Computed values

| formula | symmetry | system | theory | ⁹¹Zr nuclear quadrupole coupling constant (NQCC) [MHz] | nuclear quadrupole coupling asymmetry η | N↑ − N↓ in the atom's Voronoi cell [electrons] | integrated s spin density inside the atomic PAW sphere [electrons] | integrated p spin density inside the atomic PAW sphere [electrons] | integrated d spin density inside the atomic PAW sphere [electrons] |
|---|---|---|---|---|---|---|---|---|---|
| monoclinic ZrO$_{2}$ | P2$_{1}$/c | N interstitial, charge +2, spin 1/2, about C1 symmetry, nucleus: Zr with 7 O at 2.03 to 2.28 Å, 2.96 Å from the atom with the most spin | HSE06 | -28.2 | 0.59 | 0.007 | 0.002 | 0.001 | 0.004 |